{"compound": "the reaction Rh(EtCp)* + H* → Rh* + EtCpH* on Rh(111)", "system": "EtCpH: 1-ethylcyclopentadiene", "method": "harmonic transition-state theory on RPBE//rev-vdW-DF2", "remark": "the saddle is only one stage's, and another may be higher; DFT didn't follow the whole path", "log10 of the forward rate coefficient in s⁻¹ per surface site at 200 °C, for unit coverages of the reactants": -4.9, "log10 of the forward rate coefficient in s⁻¹ per surface site at 300 °C, for unit coverages of the reactants": -1.8, "log10 of the forward rate coefficient in s⁻¹ per surface site at 400 °C, for unit coverages of the reactants": 0.4, "log10(k_rev/s⁻¹) at 300 °C, per site at unit coverages": 12.1}
{"compound": "SiHCH₃* → SiCH₃* + H* on Co(0001)", "method": "harmonic transition-state theory on RPBE//rev-vdW-DF2", "200 °C forward rate constant, log10(k/s⁻¹)": 12.7, "300 °C forward rate constant, log10(k/s⁻¹)": 12.7, "400 °C forward rate constant, log10(k/s⁻¹)": 12.7, "log10(k_rev/s⁻¹) at 300 °C, per site at unit coverages": 11.0}
{"compound": "elementary step PO* → O* + P* on the Ru/Si-terminated (110) surface of RuSi in the CsCl structure", "method": "harmonic transition-state theory on rev-vdW-DF2", "remark": "this method missed its lab check on barriers", "200 °C forward rate constant, log10(k/s⁻¹)": 3.8, "300 °C forward rate constant, log10(k/s⁻¹)": 5.5, "400 °C forward rate constant, log10(k/s⁻¹)": 6.6, "log10(k_rev/s⁻¹) at 300 °C, per site at unit coverages": 5.1}
{"compound": "scission of surface-bound Mo(CH₃)F₅ into surface-bound MoF₅ and CH₃ on Mo(321)", "method": "harmonic transition-state theory on RPBE//rev-vdW-DF2", "remark": "further bonds break past the saddle", "200 °C forward rate constant, log10(k/s⁻¹)": 12.4, "300 °C forward rate constant, log10(k/s⁻¹)": 12.4, "400 °C forward rate constant, log10(k/s⁻¹)": 12.4, "log10(k_rev/s⁻¹) at 300 °C, per site at unit coverages": -4.6}